Formula & Space group & Case & Theory & Remark & Result \\
\hline
monoclinic hafnium dioxide & P2$_{1}$/c & H$_\text{i}$-Ti$_\text{Hf}$ complex, net spin 1 μB at charge 0 and 0 μB at charge -1, in a metastable form at charge 0 & HISS & one charge is never the lowest (negative U); a lower electronic state was found; one vibration describes it poorly; the host also self-traps holes; such values missed their lab check & PL FWHM (0 K, hole capture, initial charge -1) 0.58 eV \\
bare W(110) surface & - & band of the W-C stretch of CH bonded to two C and W (mixed with the skeletal bend at CH bonded to two C and two W; skeletal bend at CH bonded to two C and W; the lower in wavenumber of 2 such; one mode per cell) at the reacting site after the step aniline → NHPh* + H* (aniline dissociates at a bond to H), 1.1 nm² cell & r2SCAN+rVV10 & such values missed their lab check in r2SCAN+rVV10; the product may have lower forms & harmonic frequency ω 487 cm^-1 \\
α-aluminium oxide & - & Hf$_\text{Al}$-Hf$_\text{Al}$ complex, charge -1, spin 1/2, about Ci symmetry & PBEsol on HSE06 geometries & - & total spin population on the Al atoms 0.05 electrons; total spin population on the Hf atoms 0.61 electrons; total spin population on the O atoms 0.34 electrons \\
clean anatase TiO$_{2}$(101) surface & - & surface O atom (bonded to 2 Ti, and to Mo of the adsorbate; 0.1 Å above the adsorbate-free surface's top heavy atom) beside intact adsorbed MoOCl4, coverage 0.86 per nm² & PBEsol ΔSCF on r2SCAN+rVV10 geometries & its lab check passed, but had no case like this; partly dissociated, with a bond stretched by over 18%; at best metastable, as a reacted form is lower & O 1s binding energy (referenced to the vacuum level of the adsorbate-free surface, calibrated to one measured line) 536.49 eV; ΔE$_{B}$(O 1s) relative to the substrate line 0.82 eV \\
amorphous phase of Co$_{35}$Al$_{65}$ & - & melt-quenched, begun with parallel moments & DFT (PBEsol) & a learned potential made the glass & mass per unit volume 4.78 g/cm3 \\
amorphous InGaZnO_x (In/Ga/Zn molar ratio 5/1/6) & - & O atom (of those within 4 Å) whose 1s level changes most at an O vacancy holding one H (charge -1; with two electrons trapped on metals) & LAK on r2SCAN geometries & such values missed their lab check; a learned potential made the glass; most sites may ionize in a larger cell; some sites aren't minima in HSE06; some sites include a lasting rearrangement of the glass; most sites are probably less stable than at charge +1 & mean magnitude of the ¹⁷O quadrupolar coupling constant C_Q over 28 sites 3.01 MHz; minimum magnitude of the ¹⁷O quadrupolar coupling constant C_Q over 28 sites 1.48 MHz; maximum absolute nuclear quadrupole coupling constant C_Q of oxygen-17 among 28 sites 5.25 MHz; 1σ width of the distribution of oxygen-17 quadrupolar coupling (C_Q) magnitudes over 28 sites 1.18 MHz \\
wurtzite aluminium nitride & P6$_{3}$mc & S$_\text{N}$-Li$_\text{Al}$ complex, charge +2, spin 3/2, about C3v symmetry, nucleus: Al with 3 N at 1.85 to 1.86 Å and 1 S at 2.27 Å, 3.21 Å from the atom with the most spin, mean of 3 alike & r2SCAN on HSE06 geometries & the ground state is unsure; the isotropic part lacks core polarization & ²⁷Al isotropic hyperfine coupling constant 0.49 MHz; ²⁷Al dipolar hyperfine coupling b (A$_{∥}$ = a$_{iso}$ + 2b) 0.57 MHz \\
ordered Hf$_{0.5}$Zr$_{0.5}$O$_{2}$ & Pc & Y$_\text{Hf}$-Ta$_\text{Hf}$ complex, polar orthorhombic phase, Hf and Zr in alternate (001) planes, charge +1, spin 1/2, about C1 symmetry, nucleus: Zr with 7 O at 2.04 to 2.26 Å, 3.13 Å from the atom with the most spin & PBEsol on HSE06 geometries & a lower, rearranged state exists; the isotropic part lacks core polarization & b(⁹¹Zr) (axial hf coupling, A∥ = a + 2b) -0.34 MHz \\
(0001) surface of β-Si$_{3}$N$_{4}$ with 6.0 NH$_{2}$ nm⁻² and 6.0 NH nm⁻² & - & etch step (*N)2(*NH)SiF + HF(g) + HF(g) → (*N)(*NH)SiF2 + *NH + HF(g) (HF breaking the Si-N back bond (to *N), with a second HF as the proton's relay), 1.50 nm² cell & r2SCAN+rVV10 & not checked against measurements; a proton is already shared or passed in the adsorbed state & initial-state coadsorption energy E$_{coads}$ for both molecules (negative values indicate binding) -1.72 eV \\
polar Pca2₁ phase of Hf$_{0.5}$Zr$_{0.5}$O$_{2}$ with 12.5 cat.% Ti & - & (111) film at +2% biaxial strain, one quasi-random Hf14Zr14Ti4O64 cell, uniform polarization reversal with oxygen crossing the cation planes, through Pbcm & DFT-LDA & the same calculation in r2SCAN+rVV10 missed its lab check; real films switch at far lower fields & intrinsic coercive field from max. dE/dP along the path, forward switching 14.1 MV/cm; backward-switching intrinsic E$_{c}$, from the steepest gradient of the energy–polarization path 16.2 MV/cm \\
HfB$_{2}$ (hafnium diboride) & P6/mmm & migration of the Mn interstitial & r2SCAN meta-GGA & not checked against measurements & in-plane migration barrier, (001) plane 1.89 eV; migration energy for three-dimensional diffusion 2.18 eV; energy of the true interstitial relative to the lowest-energy configuration, in which it occupies a host site 1.32 eV; activation energy for migration as a true interstitial, with no stop on a host atom's site 0.57 eV \\
MgO (magnesia) & Fm-3m & V$_\text{Mg}$-Li$_\text{Mg}$ complex, charge -1, spin 1, about C2v symmetry & HSE06 hybrid DFT & - & total spin population on the Li atoms -0.01 electrons; total spin population on the Mg atoms -0.01 electrons; total spin population on the O atoms 2.02 electrons \\